Simulation summary

Crystal, Symmetry, Functional, Remark, ΔEf [eV per atom]
rhombohedral RbFeF6 (rubidium iron fluoride), "R-3m, rhombohedral", r2SCAN+rVV10, -, -2.42
monoclinic Al2O5SSi2, "Cm, monoclinic", LAK, -, -2.55
RbK2TlBr4, P2/m, SevenNet-l3i5 (machine-learned potential), -, -1.63
HfTiCu4In2, P4/mmm, HSE06 hybrid DFT, -, -0.18
hexagonal TiCuIn intermetallic, "P63/mmc, hexagonal", DFT (PBEsol), -, -0.13
BeCN2, I-4m2, RPA@r2SCAN, -, -0.47
rhombohedral Br6CdSi, "R-3, rhombohedral", DFT-LDA, doubtful: it includes the strain energy of another functional's geometry, -0.92
trigonal CGa2NZr4, "P-3m1, trigonal", DFT (PBEsol), -, -1.05
monoclinic BaCdSn2Se4 (barium cadmium tin selenide), "C2/m, monoclinic", PET-OMat-S (machine-learned potential), -, -0.82
monoclinic AsIn3PSb, "Cm, monoclinic", DFT (PBEsol), -, -0.12
monoclinic Br2H3ITe3Th3, "Cm, monoclinic", rVV10, -, -1.28
orthorhombic NbRuRhPt intermetallic, "Pmmm, orthorhombic", DFT-LDA, doubtful: it includes the strain energy of another functional's geometry, -0.52
BaZnGe3, I4mm, r2SCAN meta-GGA, -, -0.34
tetragonal ordered W0.5Mo2.5Pt, "P-4m2, tetragonal", BEEF-vdW, -, -0.06
PdNi2In, P4/mmm, r2SCAN meta-GGA, -, -0.16
tetragonal Ge2LaO8Ta, "I-4m2, tetragonal", SCAN, -, -2.50
tetragonal As2In3NaTe2, "P-4m2, tetragonal", DFT (PBEsol), -, -0.34
VCr2SiC4, P3m1, RPA@r2SCAN, -, 0.29
hexagonal Ti2Al intermetallic, "P-62m, hexagonal", HSE06 hybrid DFT, -, -0.29
orthorhombic aluminum antimonate, "Cmmm, orthorhombic", r2SCAN meta-GGA, -, -2.38
rhombohedral AlInO6SnSr, "R3, rhombohedral", DFT (PBEsol), -, -2.28
monoclinic CdLi2S3SeSn, "Cm, monoclinic", r2SCAN+D3(BJ), doubtful: it includes the strain energy of another functional's geometry, -1.04
cubic Zn7Al intermetallic, "Fm-3m, cubic", r2SCAN meta-GGA, -, 0.04
hexagonal Y2InN (yttrium indium nitride), "P63/mmc, hexagonal", DFT (PBEsol), -, -1.14